First-principles data

Calculations on the (11-20) surface of Be3HgS2Se2 (R3m) (5.5 Å film) with DFT-PBEsol yield a surface energy of 0.30 J/m2.